At the DFT-HSE06 level, CN/F/P-terminated 3C-SiC(111) (C face, θ = 1/3 each, ε = −1.8%) shows an ionisation potential Ip of 9.89 eV and an electron affinity energy of 7.78 eV.